Calculated properties

Pt5PbSi (P4/mmm) | PBEsol+SOC | critical temperature T<sub>c</sub> (Coulomb pseudopotential μ* = 0.10) 0.00 K | critical temperature T<sub>c</sub> (Coulomb pseudopotential μ* = 0.16) 0.00 K